| compound | symmetry | case | theory | result |
|---|---|---|---|---|
| Sc3TiO6 | P-1, No. 2 | - | HSE06 | high-frequency relative permittivity 4.15; index of refraction (n) 2.04; double refraction 0.018; reflectance R (hν < Eg) 0.117; electronic polarisability 14.3 Å³ per formula unit |
| Sr2Fe3O3Se2 | Pbam, No. 55 | at T = 600 K | r2SCAN | κL,a 1.2 W/m-K; b-axis lattice thermal conductivity 0.78 W/m-K; lattice thermal conductivity along the c axis 1.9 W/m-K |